Calculated properties

[PBEsol] TiSi2, (100) film, about 7 Å thick, with Ta for the outermost Ti: average nearest-neighbour interatomic distance = 2.463 Å, out-of-plane distance between the outermost atoms = 5.797 Å, shortest interatomic distance between a substituted site and the remainder of the film = 2.478 Å